According to r2SCAN meta-GGA, Li2MoTe3 in P1 has a net spin moment of 0.0 μB per atom. At the r2SCAN meta-GGA level, Au2 O5 Ru1 in Pmma, No. 51 shows a net spin moment of 0.0 μB per atom. At the r2SCAN+rVV10 level, Cu1 In1 N4 Si1 Sn2 in P21/c, No. 14 shows a net spin moment of 0.0 μB per atom. According to r2SCAN+U, Fe1 O2 Zn1 in Amm2, No. 38 has a net spin moment of 0.0 μB per atom. According to r2SCAN meta-GGA, Co3 V5 Y1 in Pmm2, No. 25 has a net spin moment of 0.1 μB per atom. According to r2SCAN meta-GGA, Cu3 O5 Zr1 in P21/c, No. 14 has a net spin moment of 0.0 μB per atom. At the r2SCAN meta-GGA level, In1 Nb1 O3 in Pm-3m, No. 221 shows a net spin moment of 0.0 μB per atom. According to r2SCAN+U, Fe2 Ni3 O8 Sn1 in P2/m, No. 10 has a net spin moment of 0.0 μB per atom. According to GGA-PBEsol, Ir2TaGa in I4/mmm has a net spin moment of 0.0 μB per atom. At the r2SCAN+U level, Ga1 Ni1 O3 in Pna21, No. 33 shows a net spin moment of 0.2 μB per atom. At the GGA-PBEsol level, Cu1 Ge3 Ni3 Si1 in Pm, No. 6 shows a net spin moment of 0.0 μB per atom. According to r2SCAN meta-GGA, Al1 C1 Hf1 in P-1, No. 2 has a net spin moment of 0.0 μB per atom. At the r2SCAN+rVV10 level, As2 C1 Ca5 in P21/c, No. 14 shows a net spin moment of 0.0 μB per atom. According to r2SCAN meta-GGA, Nb3 Ni1 Si2 in I4/mmm, No. 139 (remark: the magnetic order is undecided) has a net spin moment of 0.1 μB per atom. At the r2SCAN+rVV10 level, O1 S3 Sn2 in P-3m1, No. 164 shows a net spin moment of 0.0 μB per atom. At the r2SCAN meta-GGA level, fluorite-type NiSi2 shows a net spin moment of 0.0 μB per atom. At the r2SCAN meta-GGA level, GdScUO6 in Pmmn shows a net spin moment of 0.0 μB per atom. At the r2SCAN meta-GGA level, As1 Co4 Mn2 Si1 in I41/amd, No. 141 shows a net spin moment of 1.4 μB per atom. According to r2SCAN meta-GGA, Cr1 Nd1 S3 in Pnma, No. 62 (remark: 4f moments left out) has a net spin moment of 0.0 μB per atom. According to r2SCAN+rVV10, Co1 V1 in Pm-3m, No. 221 has a net spin moment of 1.0 μB per atom. At the r2SCAN meta-GGA level, C2 Co2 La1 Y1 in P42/mcm, No. 132 shows a net spin moment of 0.0 μB per atom. According to r2SCAN+rVV10, N2 O7 Pt1 in I-4, No. 82 has a net spin moment of 0.0 μB per atom. At the r2SCAN meta-GGA level, Fe4 O9 Rh2 in P-3c1, No. 165 shows a net spin moment of 0.0 μB per atom. According to r2SCAN meta-GGA, Fe8 Nb1 Sn4 Ta2 Ti1 in P4/mmm, No. 123 has a net spin moment of 0.0 μB per atom.